* pristine (101) face of TiO₂ in the anatase structure, ordered monolayer of the thiol C6HF5S (R-SH → RS* + H*, R = pentafluorophenyl, H* on a surface anion), molecular coverage 2.58 nm⁻², 1 per periodic cell: optB88-vdW on rev-vdW-DF2 geometries (remark: not checked against measurements) ΔE_rxn per molecule (vs uncoated surface + gas, negative if favourable) -1.33 eV